Calculated properties

When Np1 Se4 Sr1 Tl2 (P2/m) is calculated with r2SCAN+rVV10, the Sr-site V_zz is 2.66 ×10²¹ V/m², the η of the EFG at Sr is 0.78, the modulus of the strontium nuclear quadrupole coupling e²Qq/h is 19.6 MHz and the highest nuclear quadrupole resonance frequency of strontium is 3.10 MHz.

When C12H6N2O2S2 (P21/c) is calculated with r2SCAN+SOC, the valence-band spin splitting is 0.00 meV, the linear spin-splitting coefficient for holes is 0.00 eV Å, the spin-orbit-induced spin splitting in the conduction band is 0.00 meV and the coefficient α of the linear-in-k spin splitting in the conduction band is 0.00 eV Å.